polar o-phase (Pca21) Hf0.5Zr0.5O2 (001) film with 3 layers of metal ions and vacuum on both sides, polar c axis, alternating Hf/Zr planes, (1×2) surface cell, 1 O²⁻ added to the positive face and as many removed from the negative face per 53 Å² by r2SCAN+rVV10 (remark: not checked against measurements; it may have no barrier to the lower form; only metastable) -> surface stress along the 5.04 Å cell edge (tensile positive) -0.27 N/m, tension-positive surface stress at right angles to the cell's 5.04 Å side 0.95 N/m, absolute value of the shear surface stress τxy with x parallel to the 5.04 Å lattice vector 0.54 N/m
short-circuited capacitor of tetragonal P4mm KNbO3(001) with TiN(001) electrodes, 17 cation planes thick, ending in KO, rock-salt TiN strained to fit the film, started as one domain, polarity named as it started, planes counted from the interface that the polarization points away from by r2SCAN+rVV10 (remark: not checked against measurements; the electrode is strained by up to 6.0%; the film split into two opposed domains, so its polarization and field are only means) -> N(EF) in cation plane 13 0.0091 per eV per cation, N(EF) in cation plane 14 0.58 per eV per cation, N(EF) in cation plane 15 0.0067 per eV per cation, N(EF) in cation plane 16 0.55 per eV per cation, N(EF) in cation plane 17 0.016 per eV per cation
α-cristobalite SiO2(101) with 4.9 single silanols per nm², C atom (bonded to 3 C and Sr; one of 10 alike) of intact adsorbed Sr(C5Me5)2, coverage 0.61 per nm² by HSE06 ΔSCF on r2SCAN+rVV10 geometries (remark: its lab check passed, but had no case like this; at best metastable, as a reacted form is lower) -> binding energy Eb of the carbon 1s level with respect to the vacuum level of the surface without adsorbates (calibrated to one measured line) 288.16 eV
a regular Si-N bond near the interface of Si3N4 on the polar faces of Al0.25Ga0.75N, 1.1 Å into the amorphous Si3N4 from interface 2, the N face, (000-1), of Al0.25Ga0.75N against Si3N4, total charge 0, reaction: among the atoms of Si-N + a free H atom, a step that forms N-H by r2SCAN+rVV10 (remark: one path at one site in one model; a more direct path may be much lower; an end point may not be fully relaxed; the start is hardly a minimum; the climb out of an intermediate well exceeds this barrier; more than one step, with one saddle converged; not checked against measurements) -> energy barrier from the initial state to the transition state 0.01 eV
freestanding (101)-oriented tetragonal ZrO2 (P42/nmc) thin film with a thickness of 6 cation layers, Dy in the cation layer nearest the surface, 2 Dy-for-Zr substitution and 1 missing O per 45 Å² cell, nothing adsorbed, axes of the 3.6 × 3.6 × 5.2 Å cell by LDA on r2SCAN+rVV10 geometries (remark: not checked against measurements) -> E_sol per Dy (bixbyite Dy2O3 → monoclinic ZrO2) -0.641 eV per Dy, doping-induced shift of the dopant-side vacuum level relative to the far-side vacuum level -0.46 eV
one bismuth atom on free-standing monolayer 1H-MoSe2 with oxygen in place of one selenium of the upper face by r2SCAN+rVV10 (remark: not checked against measurements; assumes that the spin changes freely) -> energy barrier for penetration through the sheet from above, measured from the landing site 5.38 eV, ΔE‡ for upward passage through the sheet, relative to the landing site on the lower face 5.19 eV
a single Au adatom at a close-packed step of Ni(100) by transition-state theory on RPBE (remark: the same calculation in r2SCAN+rVV10 missed its lab check on barriers) -> hop frequency per pathway for crossing the descending step at 25 °C 1700 s⁻¹, hop frequency per pathway for crossing the descending step at 100 °C 110000 s⁻¹, hop frequency per pathway for crossing the descending step at 250 °C 1.2e+07 s⁻¹, hop frequency per pathway for crossing the descending step at 400 °C 1.7e+08 s⁻¹
a-GaZnO (Ga:Zn = 1:5), Zn atom (bonded to 4 O; 3.70 Å from the defect) at interstitial H (charge -1; as a hydroxyl; nearest metals Zn at 2.4 Å, Zn at 2.5 Å, Zn at 2.5 Å, Zn at 2.6 Å and Ga at 2.8 Å) by DFT (r2SCAN) (remark: such values missed their lab check; a learned potential made the glass; metals trap two of the electrons, and in HSE06 such forms are almost never as stable as charge +1; includes a lasting rearrangement of the glass) -> C_Q(⁶⁷Zn) 15.6 MHz, electric field gradient asymmetry parameter 0.52
the gas-phase reaction VBr4 + NH3 → VBr3(NH2) + HBr by ωB97M-V//PBE0-D3(BJ) (remark: not checked against measurements) -> Gibbs energy change on reaction at 500 K and 1 bar 20 kJ/mol, Gibbs energy change on reaction at 700 K and 1 bar 15 kJ/mol
aqueous cleavage of the Ga-O bond of Ga(OH)2(H2O)-OIn(OH)2(H2O) (a cluster model of an oxide of In, Ga, Zn or Sn, such as IGZO or ITO) by H2O2 (keeping its O-O bond), with 3 extra explicit water molecules and 1 M etchant, route where the new group first attaches to the metal by ωB97M-V/C-PCM//B3LYP-D4 (remark: this method missed its lab check; includes the metal's uptake of water; the metal may hold too few waters; forms with a further bridge, which can be much lower, were left out) -> G(reactant complex) − G(separated reactants) at 25 °C -66.7 kJ/mol, Gibbs free energy difference ΔG at 25 °C of transition state 1 (Ga-O formation accompanied by H transfer) with respect to the sum of the isolated reactants -47.5 kJ/mol, Gibbs free energy change from the separated reactants to the bond-intact intermediate bearing a new non-water ligand on the metal center at 25 °C -60.0 kJ/mol, ΔG‡(TS2) with respect to the separated reactants for Ga–O bond scission at 25 °C -17.9 kJ/mol, Gibbs free energy of the product complex relative to the separated reactants at 25 °C -40.3 kJ/mol
CuAl2 in I4/mcm, V migration by the vacancy mechanism, on Al's site, paired with a vacancy of Al, rich limits set by the pure elements or spontaneous vacancies, ignoring other compounds by optB86b-vdW on r2SCAN geometries (remark: the same calculation in r2SCAN missed its lab check; an upper bound; diffusion in real samples may be far faster) -> Q with thermal equilibrium vacancies (Cu-rich limit) 1.79 eV, Q with thermal equilibrium vacancies (Al-rich limit) 2.03 eV
cyclic fragment cyclo[CCCHCHCH] adsorbed at the Al/Cu-terminated (001) facet of η2-CuAl, with b < c < a by rev-vdW-DF2 -> shortest C-Al distance (adsorbate C, surface Al) 1.98 Å, shortest C-Cu distance (adsorbate C, surface Cu) 2.28 Å, largest C-C bond length inside the adsorbate 1.47 Å, intramolecular C–H bond length of the adsorbed species 1.09 Å